Computed values

reaction Ru(EtCp)* → Ru(cyclo[C(CH2CH2)CHCHCHCH])* + H* on Ru(10-11) by RPBE//rev-vdW-DF2 (remark: this method puts whole depositions too far uphill) → ΔrE for separately adsorbed species 0.11 eV
alpha-quartz SiO2 (P3221), Br on O's site, net spin 0 μB at charge +1 and 1 μB at charge 0 by HISS (remark: one vibration describes it poorly; from an extrapolated curve; such values missed their lab check) → HR factor, q = 0, starting at the q = +1 geometry 84
clean Si0.5Ge0.5(001)-2×1, band of the antisymmetric Si-H stretch of SiH3 bonded to Si (one mode per cell) at the reacting site after the step SiH4(g) → SiH3* + H* (at the two atoms of one dimer (bare Si and bare Si)), 2.5 nm² cell by GGA-PBEsol (remark: the product may have lower forms) → average bond length for the stretching mode 1.499 Å
bare Co(0001), Cl atom (bonded to 3 Co of the surface) of the adsorbed product of the step MoOCl4 → MoOCl3* + Cl*, coverage 1.19 per nm² by PBEsol ΔSCF on r2SCAN+rVV10 geometries (remark: its lab check passed, but had no case like this; the product may have lower forms) → Cl 2p3/2 core-level binding energy (CLBE, Fermi-level reference, aligned to one measured peak) 198.67 eV
cyclo[CCHCHCHCHCH](ads) on Rh(111) by rev-vdW-DF2 (remark: this method missed its lab check) → formation energy w.r.t. CH4(g) + H2(g) 5.12 eV
ScF3(100) (6-fold coordinated site), reaction ScI2* + F* → Sc vacancy + ScFI2(g) at a top Sc atom (originally bonded to 6 F), 1.62 nm² cell by ωB97M-V//r2SCAN+rVV10 (remark: not checked against measurements; includes a rearrangement of the surface; the vacancy's form may be peculiar to r2SCAN+rVV10) → desorption energy of the volatile etch product 4.98 eV
N on O's site in amorphous In-Ga-Zn oxide (In:Ga:Zn = 1:1:4), at an O site originally bonded to Zn at 1.91 Å, Zn at 1.95 Å, Zn at 1.96 Å, In at 2.18 Å by DD-PBE0 (remark: a learned potential made the glass; not checked against measurements, and a related check on crystals missed; a single hole may be bound too weakly; one site in one model) → effective electron–electron correlation energy U 0.59 eV
wurtzite ZnO with Mg on 33.3% of the cation sites, stress-free, one quasi-random Zn32Mg16O48 cell, uniform polarization reversal through the layered hexagonal structure by LDA → spontaneous polarization Ps (half the switched charge along c) 84.9 μC cm⁻²
4H-SiC, Nb_C, on the 2a site with 4 Si neighbours at a mean 1.89 Å by DD-RSH-CAM → zero-phonon line (ZPL) for electron capture at q = +2 1.90 eV, E_rel (e⁻ capture at q = +2) 0.28 eV, average vibrational quantum for electron capture by a centre of charge +2 80 meV, lower limit on the Huang–Rhys factor for electron capture by a center of charge +2 3.5, classical barrier height Eb for radiationless electron capture at defect charge +2 2.35 eV, PL band maximum ħω_max for radiative capture of a CBM electron in charge state +2 1.62 eV
the reaction Ti(N(CH3)2)* → Ti* + N(CH3)2* on Si/Ti-terminated Ti5Si3(0001) by harmonic transition-state theory on optB88-vdW//rev-vdW-DF2 (remark: the same calculation in rev-vdW-DF2 missed its lab check on barriers; the program warned about an electronic state) → log10 k_fwd (s⁻¹) at 200 °C 6.0, log10 k_fwd (s⁻¹) at 300 °C 7.2, log10 k_fwd (s⁻¹) at 400 °C 8.1, log10 of the site-normalized backward rate constant in s⁻¹ at unit coverages, 300 °C 7.8
tetragonal (P42/nmc) ZrO2, clamped to the polar phase's (011) plane at -1% biaxial strain, in its own lowest orientation by LDA (remark: not checked against measurements) → direction-averaged optical permittivity 5.57
gas-phase reaction LaCp3(NHMe2) → LaCp3 + HNMe2 by CCSD(T)//PBE0-D3(BJ) (remark: not checked against measurements) → bond dissociation enthalpy, ΔH_298 88.3 kJ mol⁻¹
second saddle point along the reaction coordinate for Si–C cleavage by HF2⁻ in water (SiCN modeled as a Si(NH2)3-CH2SiH3 cluster), 3 further explicit waters, etchant at 1 mol/L, associative path; at this point: Si-O forms and H transfer by B3LYP-D4/C-PCM → length of the Si–C bond to the leaving group 1.897 Å, imag. freq. (abs. value) 149 cm-1, silicon–oxygen separation along the forming bond 2.755 Å, bond angle between the attacking and departing groups 83 deg
free pair of neutral rubidium and xenon atoms, lowest electronic state found, relative to the separate atoms by scalar-relativistic CCSD(T) (remark: not checked against measurements) → interatomic potential at 1.5 Å 53.00 eV, interatomic potential at 1.6 Å 39.58 eV, interatomic potential at 1.8 Å 22.29 eV, interatomic potential at 2 Å 12.51 eV, interatomic potential at 2.2 Å 6.961 eV, interatomic potential at 2.4 Å 3.824 eV
Si, nearest-neighbor Sb_Si–C_i pair, charge 0, spin 1/2, about Cs symmetry, nucleus: Si with 1 C at 1.80 Å and 3 Si at 2.33 to 2.41 Å, 3.08 Å from the atom with the most spin by HSE (remark: the isotropic part lacks core polarization) → ²⁹Si principal hyperfine coupling constant (smallest in magnitude) -56.2 MHz, ²⁹Si A-tensor principal component of second-largest magnitude -57.0 MHz, ²⁹Si principal hyperfine coupling constant of largest magnitude -61.2 MHz
NF3 adsorbed on a β-Si3N4(0001) surface terminated with 6.0 NH2 nm⁻² and 6.0 NH nm⁻², coverage 0.67 per nm², intact by rev-vdW-DF2//r2SCAN+rVV10 (remark: not checked against measurements) → Ead (negative values indicate attraction to the surface) -0.20 eV